With LAK, we obtain for Ru2Al3 (space group P63/mmc) (remark: doubtful: it includes the strain energy of another functional's geometry) a heat of formation of -0.3 eV per atom. Calculations on SnGe₂C (space group P3m1) with r2SCAN+rVV10 yield a heat of formation of 0.5 eV per atom. Calculations on barium silver indium oxide (Ba₂AgInO₄) (space group P4/mmm) with PW91 yield a heat of formation of -1.8 eV per atom. With DFT (r2SCAN), we obtain for ReSSe (space group P3̄m1) (remark: doubtful: it includes the strain energy of another functional's geometry) a heat of formation of -0.2 eV per atom. With DFT-PBEsol, we obtain for Fe2AlB2 (space group Cmmm) a heat of formation of -0.4 eV per atom. With PW91, we obtain for ZrNbBSi (space group R3m) (remark: doubtful: it includes the strain energy of another functional's geometry) a heat of formation of -0.5 eV per atom. Calculations on GaB₃SbAs₃ (space group Ima2) (Cm ordering, 42% unlike pairs) with DFT-PBE (remark: doubtful: it includes the strain energy of another functional's geometry) yield a heat of formation of 0.2 eV per atom. With DFT (r2SCAN), we obtain for InBN₂ (space group Pmm2) (remark: doubtful: it includes the strain energy of another functional's geometry) a heat of formation of 0.0 eV per atom. Calculations on rhombohedral BiAlO₃ (space group R3c) with PBE+D3(BJ) yield a heat of formation of -2.1 eV per atom. With MACE-MPA-0 (machine-learned potential), we obtain for tantalum molybdenum silicide (Ta₂MoSi₆) (space group I4/mmm) a heat of formation of -0.4 eV per atom. With DFT (r2SCAN), we obtain for Pb₃Se₂Te (space group I4/mmm) (remark: doubtful: it includes the strain energy of another functional's geometry) a heat of formation of -0.6 eV per atom. Calculations on barium titanium molybdenum oxide (Ba₂TiMoO₆) (space group Fm3̄m) with DFT (LDA) (remark: doubtful: it includes the strain energy of another functional's geometry) yield a heat of formation of -3.2 eV per atom. Calculations on ordered Ga₁.₅Al₁.₅N₂P (space group Cm) with LAK (remark: doubtful: it includes the strain energy of another functional's geometry) yield a heat of formation of -0.8 eV per atom. Calculations on Cu2SSe (space group P3m1) with DFT-PBE yield a heat of formation of -0.1 eV per atom. Calculations on the Ti-Nb-Cu compound TiNbCu₄ (space group F4̄3m) with DFT (LDA) (remark: doubtful: it includes the strain energy of another functional's geometry) yield a heat of formation of 0.1 eV per atom. With DFT-PBEsol, we obtain for lithium silver fluoride (LiAgF₂) (space group R3̄m) a heat of formation of -1.9 eV per atom.